a free-standing (010) film of 6 cation layers cut from monoclinic (P21/c) Hf0.5Zr0.5O2, Hf and Zr in alternate planes, with 1 NH3 taken up on each face per 27 Å² cell by r2SCAN on r2SCAN+rVV10 geometries (remark: not checked against measurements) => surface energy (mean of both faces, relative to the crystal and free NH3 at 0 K) 1.0 J/m2, energy relative to the bulk monoclinic (P21/c) phase and free NH3 at 0 K 286.3 meV per cation, energy change from the bare film (per NH3 taken up, negative if favorable) -0.710 eV
unsupported w-ZnO(11-20) film (P6_3mc, 10 cation layers), 29 Å² surface cell, 1 NH3 added to each of the top and bottom faces by one-shot HSE06 on r2SCAN+rVV10 orbitals and geometries (remark: not checked against measurements) => surface energy (mean of both faces, relative to the crystal and free NH3 at 0 K) 0.4 J/m2, energy relative to the bulk wurtzite (P63mc) phase and free NH3 at 0 K 68.4 meV per cation, energy change from the bare film (per NH3 taken up, negative if favorable) -1.204 eV
CoSi2, (335) surface, fluorite structure, unreconstructed, terrace ending in a whole Si-Co-Si layer, vicinal to (111), second lowest-energy edge termination in PBEsol at midway chemical potentials, whose least coordinated atom is Si with 5 neighbours, stoichiometric by RPBE on rescaled PBEsol geometries (remark: not checked against measurements) => surface energy 1.6 J/m2
Rh2Si (Pnma), (102) slab, outer planes as cut: Rh/Rh/Si/Si at depths of 0.0/0.5/0.7/0.9 Å, axes: 5.5 × 3.9 × 7.4 Å by r2SCAN+rVV10//rev-vdW-DF2 (remark: not checked against measurements) => surface energy (at mid-range chemical potentials) 2.5 J/m2
WSi2 (I4/mmm), (112) slab, outer planes as cut: Si/W/Si/Si at depths of 0.0/0.7/1.3/2.0 Å, axes: 3.2 × 3.2 × 7.9 Å by optB88-vdW//rev-vdW-DF2 (remark: not checked against measurements) => surface energy 2.4 J/m2
cubic HfO2 (111) slab model (space group P-43m, 3 cation layers, no substrate), no adsorbates, symmetry imposed by LDA on r2SCAN+rVV10 geometries (remark: not checked against measurements; keeps its phase only while its symmetry is held) => surface energy (mean of both faces) 1.4 J/m2, energy relative to the bulk monoclinic (P21/c) phase 783.8 meV per cation, magnitude of the difference between its faces' vacuum levels 0.03 eV
free-standing fluorite (Fm-3m) CeO2(110) slab with 8 cation layers, 42 Å² surface cell, 1 NH3 added to each of the top and bottom faces by one-shot HSE06 on r2SCAN+rVV10 orbitals and geometries (remark: not checked against measurements) => surface energy (mean of both faces, relative to the crystal and free NH3 at 0 K) 0.9 J/m2, energy relative to the bulk cubic (fluorite, Fm-3m) phase and free NH3 at 0 K 298.5 meV per cation, energy change from the bare film (per NH3 taken up, negative if favorable) -0.633 eV
a free-standing (100) film of 8 cation layers cut from α-PbO2-type (Pbcn) TiO2, indexed on a 4.5 × 5.5 × 4.9 Å cell, bare by r2SCAN+rVV10 (remark: not checked against measurements) => surface energy (mean of both faces) 1.7 J/m2, magnitude of the difference between its faces' vacuum levels 0.01 eV
cubic ZrO2 (111) slab model (space group P-43m, 5 cation layers, no substrate), in-plane lattice relaxed, with areas as cut, bare, held to its symmetry by one-shot HSE06 on r2SCAN+rVV10 orbitals and geometries (remark: not checked against measurements; keeps its phase only while its symmetry is held) => surface energy (mean of both faces) 0.9 J/m2, energy relative to the bulk monoclinic (P21/c) phase 388.8 meV per cation
a free-standing (100) film of 12 cation layers cut from rock salt (Fm-3m) MgO, bare by PBEsol on r2SCAN+rVV10 geometries (remark: not checked against measurements) => surface energy (mean of both faces) 1.0 J/m2, energy relative to the bulk rock salt (Fm-3m) phase 91.2 meV per cation, magnitude of the difference between its faces' vacuum levels 0.00 eV
CuAl (C2/m), (100) slab, outer planes as cut: Cu/Al/Al/Cu at depths of 0.0/0.1/0.5/1.3 Å, axes: 12.1 × 4.1 × 6.9 Å by rev-vdW-DF2 (remark: not checked against measurements) => surface energy 1.5 J/m2
TiN (Fm-3m), (153) surface, unreconstructed, vicinal to N-ended (111), second lowest-energy edge termination in PBEsol at midway chemical potentials, whose least coordinated atom is N with 2 neighbours, stoichiometric by LDA on rescaled PBEsol geometries (remark: not checked against measurements; may include a rearrangement that the flat terrace's cell can't make) => surface energy (chemical potentials midway between the pure elements' limits) 4.3 J/m2
RhSi (Pnma), (111) slab, outer planes as cut: Rh/Si/Rh/Si at depths of 0.0/0.8/1.0/1.1 Å, axes: 5.6 × 3.1 × 6.4 Å by optB88-vdW//rev-vdW-DF2 (remark: not checked against measurements) => surface energy 1.9 J/m2
unsupported w-GaN(11-20) film (P6_3mc, 10 cation layers), 29 Å² surface cell, 1 NH3 added to each of the top and bottom faces by LDA on r2SCAN+rVV10 geometries (remark: not checked against measurements) => surface energy (mean of both faces, relative to the crystal and free NH3 at 0 K) 0.9 J/m2, energy relative to the bulk wurtzite (P63mc) phase and free NH3 at 0 K 155.3 meV per cation, energy change from the bare film (per NH3 taken up, negative if favorable) -2.093 eV
a free-standing (11-20) film of 6 cation layers cut from α (corundum, R-3c) Al2O3, indexed on a 4.8 × 4.8 × 13.0 Å cell, with 4 H2O taken up on each face per 36 Å² cell by r2SCAN on r2SCAN+rVV10 geometries (remark: the same calculation in r2SCAN+rVV10 missed its lab check) => surface energy (mean of both faces, relative to the crystal and free H2O at 0 K) -0.5 J/m2, energy change from the bare film (per H2O taken up, negative if favorable) -1.526 eV
Al3Ti (I4/mmm), (211) slab, outer planes as cut: Al/Ti/Al/Al at depths of 0.0/0.4/0.8/1.3 Å, axes: 3.8 × 3.8 × 8.6 Å by RPBE//rev-vdW-DF2 (remark: not checked against measurements) => surface energy (at mid-range chemical potentials) 1.8 J/m2
Mo (Im-3m), (833) slab, unreconstructed (211) vicinal by r2SCAN+rVV10 on rescaled PBEsol geometries (remark: not checked against measurements) => surface energy 3.6 J/m2 [experiment: Mo (bcc, Im-3m): mean surface energy = 2.2 J/m²]
CoSi (P2_13), (110) slab, outer planes as cut: Co/Co/CoSi/Si at depths of 0.0/0.2/0.9/1.5 Å by r2SCAN+rVV10//rev-vdW-DF2 (remark: not checked against measurements) => surface energy (at mid-range chemical potentials) 3.3 J/m2
NiSi2 (Fm-3m), (221) slab, outer planes as cut: Si2/Ni/Si2/Ni at depths of 0.0/0.5/0.9/1.4 Å by r2SCAN+rVV10//rev-vdW-DF2 (remark: not checked against measurements) => surface energy (at mid-range chemical potentials) 1.7 J/m2
unsupported w-AlN(11-20) film (P6_3mc, 8 cation layers), without adsorbed species by r2SCAN+rVV10 (remark: not checked against measurements) => surface energy (mean of both faces) 2.7 J/m2, energy relative to the bulk wurtzite (P63mc) phase 571.2 meV per cation, magnitude of the difference between its faces' vacuum levels 0.01 eV
substrate-free (100) film of beta-Ga2O3 (C2/m) made up of 6 cationic layers, planes indexed in a 12.2 × 3.0 × 5.8 Å lattice, (2×1) surface mesh, loading of 2 NH3/35 Å² on each face by LDA on r2SCAN+rVV10 geometries (remark: not checked against measurements) => surface energy (mean of both faces, relative to the crystal and free NH3 at 0 K) 0.0 J/m2, energy relative to the bulk β (C2/m) phase and free NH3 at 0 K 0.0 meV per cation, energy change from the bare film (per NH3 taken up, negative if favorable) -0.854 eV
ZrSi2 (Cmcm), (010) slab, outer planes as cut: Si/Si/Zr/Si2 at depths of 0.0/1.6/2.3/4.5 Å, axes: 3.7 × 14.8 × 3.7 Å by r2SCAN+rVV10//rev-vdW-DF2 (remark: not checked against measurements) => surface energy (at mid-range chemical potentials) 2.2 J/m2
RuSi (Pm-3m), (210) slab, outer planes as cut: Ru/Si/Ru/Si at depths of 0.0/0.7/1.3/2.0 Å by RPBE//rev-vdW-DF2 (remark: not checked against measurements) => surface energy (at mid-range chemical potentials) 2.0 J/m2
isolated SnO2(100) slab of 6 cation planes built from the α-PbO2-like Pbcn phase, indexed with a = 4.7 Å, b = 5.7 Å, c = 5.2 Å, no adsorbates by PBEsol on r2SCAN+rVV10 geometries (remark: not checked against measurements) => surface energy (mean of both faces) 1.7 J/m2, energy relative to the bulk rutile (P42/mnm) phase 578.7 meV per cation, energy of the crystal that it was cut from relative to the bulk rutile (P42/mnm) phase 42.4 meV per cation, magnitude of the difference between its faces' vacuum levels 0.00 eV